compound  symmetry  case  method  remark  result
IrNiO4  I41md  sulfur incorporated on the oxygen sublattice (next to 2 Ir and 1 Ni), substituted fraction x = 1/16  DFT-r2SCAN  -  lattice constant c 6.189 Å; mean distance from the doped site to its 3 nearest neighbours 2.115 Å; change in volume per atom 5.075 %
NNi8(111) surface  Fm-3m  film thickness 16.4 Å  r2SCAN+rVV10  -  density of states within about 0.2 eV of the Fermi level 1.178 states/eV per atom; spin polarisation near the Fermi level -51.15 %; largest spin moment on one atom 1.005 μB
MnN3SrZr  P21/m  -  vdW-DF2  -  net moment 0.3 μB/atom
Hf6MnZn5  Immm  neutral hafnium vacancy (next to 6 Hf, 1 Mn and 7 Zn), 24-site supercell, all Δμ = 0 relative to the elemental phases  DFT-HSE06  doubtful: it includes the strain energy of another functional's geometry  defect formation energy 2.0 eV